Computed values

Crystal & Theory & DOS near EF (about ±0.2 eV) [states/eV per atom] & Fermi-surface average of vF [10⁵ m/s] \\
\hline
3R-niobium diselenide & optB88-vdW & 0.988 & 2.189 \\